According to DD-PBE0 on HSE06 geometries, a complex of a F substitutional on O and a vacant La site in hexagonal La2O3 (space group P-3m1, trigonal) (charge -3, spin 1/2, on the O site with 4 La at a mean 2.39 Å, about Cs symmetry, nucleus: La with 7 O at 2.33 to 2.70 Å, 3.87 Å from the atom with the most spin, mean of 2 alike) (remark: hardly checked against measurements for such a metal; the orbital term is left out, and may be large; the isotropic part lacks core polarization) has a ¹³⁹La Fermi contact hyperfine coupling of 18.0 MHz and an anisotropic ¹³⁹La hyperfine coupling constant b (A∥ = a + 2b) of -0.29 MHz.